SrNbO3(001)/wz-AlN(0001)/SrNbO3(001) heterostructure in short circuit with NbO2 electrode termination at both interfaces, monodomain film of 8 cation layers, SrNbO3 in the cubic perovskite structure strained to match it, abrupt interfaces | spin-polarized r2SCAN+rVV10 on geometries relaxed without spin (remark: the same calculation in HSE06 missed its lab check; the electrode is strained by up to 5.7%; an electrode reconstructed) | electron barrier height for polarization directed away from the interface: 2.45 eV | n-type Schottky barrier with polarisation pointing towards the interface: 2.08 eV | φBp at the interface where P points from the electrode into the film: 2.47 eV | hole barrier Φh at the interface with positive bound polarization charge: 2.84 eV
wurtzite Al0.67Sc0.33N(0001) thin-film capacitor with its top and bottom Al(111) electrodes shorted together, 8 cation planes thick, ordered alloy with zigzag chains of the rarer cation, fcc Al strained to fit the film, abrupt single-domain model, with 1/3 O added for each outermost cation at its top interface, polarized toward the top interface | TASK on r2SCAN+rVV10 geometries (remark: the same calculation in HSE06 missed its lab check; an electrode reconstructed) | electron barrier height for polarization directed away from the interface: 1.23 eV | n-type Schottky barrier with polarisation pointing towards the interface: 1.07 eV | φBp at the interface where P points from the electrode into the film: 2.71 eV | hole barrier Φh at the interface with positive bound polarization charge: 2.86 eV
short-circuited W(110)/Hf0.5Zr0.5O2(001)/W(110) capacitor with a polar Pca2_1 film, 8 cation layers thick, ordered alloy, bcc W strained to match the film, abrupt single-domain model, polarization referenced to cubic fluorite, top interface with all outermost cations replaced by La and 1/2 O removed per outermost cation, polarization pointing away from that interface | LDA on r2SCAN+rVV10 geometries (remark: the same calculation in HSE06 missed its lab check) | electron barrier height for polarization directed away from the interface: 1.90 eV | n-type Schottky barrier with polarisation pointing towards the interface: 1.58 eV | φBp at the interface where P points from the electrode into the film: 2.09 eV | hole barrier Φh at the interface with positive bound polarization charge: 2.41 eV
a shorted capacitor of tetragonal (P4mm) PbTiO3 (001) between TiN(001) electrodes, 17 cation planes thick, ending in TiO2, rock-salt TiN strained to fit the film, abrupt single-domain model | spin-polarized r2SCAN+rVV10 on geometries relaxed without spin (remark: the same calculation in HSE06 missed its lab check; the electrode is strained by up to 8.1%; sensitive to the k-mesh; carriers spilled into the film in r2SCAN+rVV10, so barriers and fields reflect a pinned band edge, not the interface) | electron barrier height for polarization directed away from the interface: -0.01 eV | n-type Schottky barrier with polarisation pointing towards the interface: -0.41 eV | φBp at the interface where P points from the electrode into the film: 1.95 eV | hole barrier Φh at the interface with positive bound polarization charge: 2.35 eV
short-circuited Ru(0001)/Hf0.5Zr0.5O2(111)/Ru(0001) capacitor with a polar Pca2_1 film, 6 cation planes thick, ordered alloy, hcp Ru strained to fit the film, abrupt single-domain model, polarization counted from cubic fluorite, with Si in place of all the outermost cations at its top interface, polarized away from the top interface | r2SCAN+rVV10 (remark: the same calculation in HSE06 missed its lab check; the film became distorted at an interface) | electron barrier height for polarization directed away from the interface: 1.70 eV | n-type Schottky barrier with polarisation pointing towards the interface: 1.98 eV | φBp at the interface where P points from the electrode into the film: 2.80 eV | hole barrier Φh at the interface with positive bound polarization charge: 2.52 eV
polar o-phase (Pca21) Hf0.5Zr0.5O2(001) capacitor with NiO2-terminated LaNiO3(001) top and bottom electrodes shorted together, 8 cation planes thick, ordered alloy, cubic perovskite LaNiO3 strained to fit the film, abrupt single-domain model, polarization counted from cubic fluorite | r2SCAN+rVV10 (remark: the same calculation in HSE06 missed its lab check; the electrode is strained by up to 6.2%; an electrode reconstructed; a band edge is near the Fermi level in r2SCAN+rVV10, so carriers may spill into the film) | electron barrier height for polarization directed away from the interface: 4.60 eV | n-type Schottky barrier with polarisation pointing towards the interface: 4.20 eV | φBp at the interface where P points from the electrode into the film: 0.01 eV | hole barrier Φh at the interface with positive bound polarization charge: 0.40 eV
metal-ferroelectric-metal stack of (001)-oriented P4mm PbTiO3 and Pt(001) electrodes at zero bias, film: 17 cation layers, termination: PbO, biaxial strain: -2%, electrodes: Pt (fcc) strained to the film, model: abrupt single-domain | LDA on r2SCAN+rVV10 geometries (remark: the same calculation in HSE06 missed its lab check) | electron barrier height for polarization directed away from the interface: 1.27 eV | n-type Schottky barrier with polarisation pointing towards the interface: 0.65 eV | φBp at the interface where P points from the electrode into the film: 0.40 eV | hole barrier Φh at the interface with positive bound polarization charge: 1.02 eV
wurtzite-type AlN(0001) capacitor with C-terminated TiC(111) electrodes at zero bias, 8 cation layers thick, rock-salt TiC strained to match the film, abrupt interfaces, single domain | r2SCAN+rVV10 (remark: the same calculation in HSE06 missed its lab check) | electron barrier height for polarization directed away from the interface: 1.36 eV | n-type Schottky barrier with polarisation pointing towards the interface: 4.07 eV | φBp at the interface where P points from the electrode into the film: 3.63 eV | hole barrier Φh at the interface with positive bound polarization charge: 0.92 eV
wurtzite Al0.75Sc0.25N(0001) thin-film capacitor with its top and bottom Cu(111) electrodes shorted together, 8-cation-layer monodomain film, zigzag-chain ordering of the minority cation, abrupt interfaces, face-centered cubic copper strained to match | LDA on r2SCAN+rVV10 geometries (remark: the same calculation in HSE06 missed its lab check) | electron barrier height for polarization directed away from the interface: 1.77 eV | n-type Schottky barrier with polarisation pointing towards the interface: 1.80 eV | φBp at the interface where P points from the electrode into the film: 1.74 eV | hole barrier Φh at the interface with positive bound polarization charge: 1.72 eV
wurtzite Al0.67Sc0.33N(0001) thin-film capacitor with its top and bottom Pt(111) electrodes shorted together, 8 cation planes thick, ordered alloy with zigzag chains of the rarer cation, at -2% biaxial strain, fcc Pt strained to fit the film, abrupt single-domain model | PBEsol on r2SCAN+rVV10 geometries (remark: the same calculation in HSE06 missed its lab check) | electron barrier height for polarization directed away from the interface: 1.76 eV | n-type Schottky barrier with polarisation pointing towards the interface: 2.14 eV | φBp at the interface where P points from the electrode into the film: 1.33 eV | hole barrier Φh at the interface with positive bound polarization charge: 0.95 eV
a shorted capacitor of polar (Pca21) Hf0.5Zr0.5O2 (001) between Cu(111) electrodes, 8 cation planes thick, ordered alloy, fcc Cu strained to fit the film, abrupt single-domain model, polarization counted from cubic fluorite | HSE06 band edges on the r2SCAN+rVV10 line-up (remark: this method missed its lab check) | electron barrier height for polarization directed away from the interface: 2.45 eV | n-type Schottky barrier with polarisation pointing towards the interface: 2.92 eV | φBp at the interface where P points from the electrode into the film: 3.33 eV | hole barrier Φh at the interface with positive bound polarization charge: 2.86 eV
short-circuited Nb(110)/HfO2(001)/Nb(110) capacitor with a polar Pca2_1 film, t = 8 cation planes, Nb (bcc) strained to film, abrupt, single-domain, P relative to Fm-3m fluorite | PBEsol with a finer k-mesh on r2SCAN+rVV10 geometries (remark: the same calculation in HSE06 missed its lab check) | electron barrier height for polarization directed away from the interface: 1.30 eV | n-type Schottky barrier with polarisation pointing towards the interface: 1.50 eV | φBp at the interface where P points from the electrode into the film: 3.11 eV | hole barrier Φh at the interface with positive bound polarization charge: 2.91 eV
tetragonal-phase (P4mm) BaTiO3(001) with SrO-terminated SrRuO3(001) top and bottom contacts shorted together, thickness 17 cation planes, terminated by TiO2, in-plane biaxial strain -2%, SrRuO3 in the cubic perovskite structure strained to match the ferroelectric, abrupt junctions, single-domain state | TASK on r2SCAN+rVV10 geometries (remark: the same calculation in HSE06 missed its lab check; sensitive to spin; a band edge is near the Fermi level in r2SCAN+rVV10, so carriers may spill into the film) | electron barrier height for polarization directed away from the interface: 1.60 eV | n-type Schottky barrier with polarisation pointing towards the interface: 0.24 eV | φBp at the interface where P points from the electrode into the film: 1.06 eV | hole barrier Φh at the interface with positive bound polarization charge: 2.43 eV
short-circuited Mo(110)/Hf0.5Zr0.5O2(001)/Mo(110) capacitor with a polar Pca2_1 film, 8 cation planes thick, ordered alloy, bcc Mo strained to fit the film, single domain, polarization counted from cubic fluorite, with Si in place of all the outermost cations at its top interface, polarized toward the top interface | r2SCAN+rVV10 (remark: the same calculation in HSE06 missed its lab check; an interface reacted) | electron barrier height for polarization directed away from the interface: 1.52 eV | n-type Schottky barrier with polarisation pointing towards the interface: 0.86 eV | φBp at the interface where P points from the electrode into the film: 3.07 eV | hole barrier Φh at the interface with positive bound polarization charge: 3.73 eV
shorted MIM structure with ruthenium-terminated RuAl(001) plates and a (001)-oriented P4mm PbTiO3 insulator, thickness 17 cation planes, terminated by TiO2, RuAl in the CsCl structure strained to match the ferroelectric, abrupt junctions, single-domain state | spin-polarized r2SCAN+rVV10 on geometries relaxed without spin (remark: the same calculation in HSE06 missed its lab check; the electrode is strained by up to 8.0%; carriers spilled into the film in r2SCAN+rVV10, so barriers and fields reflect a pinned band edge, not the interface) | electron barrier height for polarization directed away from the interface: 0.65 eV | n-type Schottky barrier with polarisation pointing towards the interface: -0.29 eV | φBp at the interface where P points from the electrode into the film: 1.36 eV | hole barrier Φh at the interface with positive bound polarization charge: 2.30 eV
short-circuited capacitor of tetragonal P42/nmc Hf0.5Zr0.5O2(100) with Ti-terminated TiN(111) electrodes, 8 cation planes thick, ordered alloy, clamped to the polar phase's lattice, pseudocubic indices, fourfold axis in the plane along the polar phase's long axis, rock-salt TiN strained to fit the film, abrupt single-domain model | spin-polarized r2SCAN+rVV10 on geometries relaxed without spin (remark: the same calculation in HSE06 missed its lab check) | electron injection barrier (average of top and bottom contacts): 0.57 eV | (Φp,top + Φp,bottom)/2: 4.28 eV
wurtzite-type GaN(0001) capacitor with N-terminated TaN(111) electrodes at zero bias, 8 cation layers thick, rock-salt TaN strained to match the film, abrupt interfaces, single domain | HSE06 band edges on the r2SCAN+rVV10 line-up (remark: this method missed its lab check; an electrode reconstructed; in GaN, electron barriers came out too high and hole barriers too low) | electron barrier height for polarization directed away from the interface: 1.53 eV | n-type Schottky barrier with polarisation pointing towards the interface: 1.21 eV | φBp at the interface where P points from the electrode into the film: 1.73 eV | hole barrier Φh at the interface with positive bound polarization charge: 2.06 eV
a shorted capacitor of polar (Pca21) Hf0.5Zr0.5O2 (001) between Si-ended MoSi2(001) electrodes, 8 cation planes thick, ordered alloy, tetragonal MoSi2 strained to fit the film, abrupt single-domain model, polarization counted from cubic fluorite | r2SCAN+rVV10 (remark: the same calculation in HSE06 missed its lab check) | electron barrier height for polarization directed away from the interface: 1.54 eV | n-type Schottky barrier with polarisation pointing towards the interface: 2.22 eV | φBp at the interface where P points from the electrode into the film: 3.09 eV | hole barrier Φh at the interface with positive bound polarization charge: 2.41 eV
wurtzite Al0.75Sc0.25N(0001) thin-film capacitor with its top and bottom W(110) electrodes shorted together, t = 8 cation layers, ordered zigzag chains of minority cations, bcc W strained to film, monodomain, abrupt interfaces | HSE06 band edges on the r2SCAN+rVV10 line-up (remark: this method missed its lab check; the electrode is strained by up to 6.7%) | electron barrier height for polarization directed away from the interface: 1.73 eV | n-type Schottky barrier with polarisation pointing towards the interface: 2.63 eV | φBp at the interface where P points from the electrode into the film: 3.41 eV | hole barrier Φh at the interface with positive bound polarization charge: 2.51 eV
a shorted capacitor of wurtzite AlN (0001) between IrO2-ended SrIrO3(001) electrodes, 8 cation planes thick, cubic perovskite SrIrO3 strained to fit the film, single domain | PBEsol on r2SCAN+rVV10 geometries (remark: the same calculation in HSE06 missed its lab check; an electrode reconstructed; an interface reacted) | electron barrier height for polarization directed away from the interface: 2.85 eV | n-type Schottky barrier with polarisation pointing towards the interface: 2.40 eV | φBp at the interface where P points from the electrode into the film: 1.35 eV | hole barrier Φh at the interface with positive bound polarization charge: 1.81 eV
a shorted capacitor of wurtzite Al0.67Sc0.33N (0001) between N-ended TiN(111) electrodes, 8 cation planes thick, ordered alloy with zigzag chains of the rarer cation, rock-salt TiN strained to fit the film, abrupt single-domain model | LDA on r2SCAN+rVV10 geometries (remark: the same calculation in HSE06 missed its lab check; the electrode is strained by up to 5.6%) | electron barrier height for polarization directed away from the interface: 2.09 eV | n-type Schottky barrier with polarisation pointing towards the interface: 2.10 eV | φBp at the interface where P points from the electrode into the film: 0.65 eV | hole barrier Φh at the interface with positive bound polarization charge: 0.64 eV
tetragonal-phase (P4mm) PbTiO3(001) with SrO-terminated SrRuO3(001) top and bottom contacts shorted together, 17 cation planes thick, ending in TiO2, cubic perovskite SrRuO3 strained to fit the film, abrupt single-domain model, with Sn in place of all the outermost cations at its top interface, polarized toward the top interface | spin-polarized r2SCAN+rVV10 on geometries relaxed without spin (remark: the same calculation in HSE06 missed its lab check; sensitive to spin; a band edge is near the Fermi level in r2SCAN+rVV10, so carriers may spill into the film) | electron barrier height for polarization directed away from the interface: 1.11 eV | n-type Schottky barrier with polarisation pointing towards the interface: -0.04 eV | φBp at the interface where P points from the electrode into the film: 0.79 eV | hole barrier Φh at the interface with positive bound polarization charge: 1.94 eV
a shorted capacitor of tetragonal (P4mm) BaTiO3 (001) between Pt(001) electrodes, 25 cation planes thick, ending in TiO2, fcc Pt strained to fit the film, abrupt single-domain model | r2SCAN+rVV10 (remark: the same calculation in HSE06 missed its lab check; carriers spilled into the film in r2SCAN+rVV10, so barriers and fields reflect a pinned band edge, not the interface) | electron barrier height for polarization directed away from the interface: 0.36 eV | n-type Schottky barrier with polarisation pointing towards the interface: -0.24 eV | φBp at the interface where P points from the electrode into the film: 1.86 eV | hole barrier Φh at the interface with positive bound polarization charge: 2.46 eV
metal-ferroelectric-metal stack of (001)-oriented P4mm KNbO3 and Ag(001) electrodes at zero bias, 17 cation planes thick, ending in NbO2, fcc Ag strained to fit the film, abrupt single-domain model, polarity named as it started | spin-polarized r2SCAN+rVV10 on geometries relaxed without spin (remark: the same calculation in HSE06 missed its lab check; the film lost most of its polarization as it relaxed; sensitive to the k-mesh; carriers spilled into the film in r2SCAN+rVV10, so barriers and fields reflect a pinned band edge, not the interface; rough, as the potential in the film isn't linear) | electron barrier height for polarization directed away from the interface: -0.47 eV | n-type Schottky barrier with polarisation pointing towards the interface: -0.42 eV | φBp at the interface where P points from the electrode into the film: 2.41 eV | hole barrier Φh at the interface with positive bound polarization charge: 2.37 eV